Simulation summary

Within HSE06@PBE, the ordered Mg0.5Zn0.5Se (11-20) surface (P3m1, No. 156) (thickness t = 8.2 Å) is found to have a valence band maximum below the vacuum level of 6.70 eV.
Within PBE0@PBE, Zn substituting for Tl in Tl2SiF6 (Fm-3m) (1 in 8) is found to have a calculated largest energy gap near the Fermi level of 3.026 eV, a calculated energy separation between the highest filled and lowest empty states of 2.657 eV, a net μ_spin per cell of 1 μ_B and a highest spin moment of any atom of 0.442 μ_B.
the Sc2O3 (1 0 0) surface (C2/m, No. 12) (thickness t = 11.3 Å) was studied in PW91 (remark: doubtful: it includes the strain energy of another functional's geometry), where its surface energy σ equals 0.92 J/m^2.
LuGa3 (Pm-3m) was studied in PBE (remark: doubtful), where its density of electronic states g(E) within roughly 0.4 eV on either side of the Fermi level equals 0.310 states/eV per atom.